r2SCAN0 gives SrMoWS6 (space group C2, #5) (remark: doubtful: it includes the strain energy of another functional's geometry) a mixing enthalpy with respect to C2/m SrW2S6 and C2/m SrMo2S6 of -2.395 meV atom⁻¹.